Computed values

W replacing In, plus added H, near the interface of an amorphous Al2O3 layer on amorphous In3GaZn2O8, z = 2.5 Å into amorphous In3GaZn2O8, with z = 0 at interface 1 / r2SCAN (remark: one site in one model; one charge is only metastable; includes a wider rearrangement of the stack; its depth differs with its charge; the same calculation in HSE06 missed its lab check) / transition level above valence band of amorphous In3GaZn2O8 (+4/+3): 2.88 eV